We ran r2SCAN+rVV10 on CH3F on amorphous Al2O3 with 7.2 OH/nm² (molecular adsorption, coverage 0.90 nm⁻²) (remark: one small patch, and a learned potential made the glass; the surface is metastable, as it has a lower form) and found that its shortest interfacial F-Al bond, adsorbate F to substrate Al is 2.04 Å, its largest change in d(C–F) from the free to the adsorbed molecule is 0.052 Å and its largest change in d(C–H) from the free to the adsorbed molecule is -0.006 Å. When adsorbed XeF2 on clean RuAl(110) (coverage 1.00 per nm², reacted: split into Xe (on Ru), F (on Al) and F (on Al and Ru), 2 Xe-F bonds opened) is calculated with rev-vdW-DF2, the shortest interfacial F-Al bond, adsorbate F to substrate Al is 1.77 Å. When adsorbed SF6 on clean AlN(10-10) (molecular adsorption, coverage 1.08 nm⁻²) is calculated with r2SCAN+rVV10 (remark: at best metastable, as a reacted form is lower in r2SCAN+rVV10), the shortest interfacial F-Al bond, adsorbate F to substrate Al is 2.13 Å and the largest change in d(S–F) from the free to the adsorbed molecule is 0.076 Å.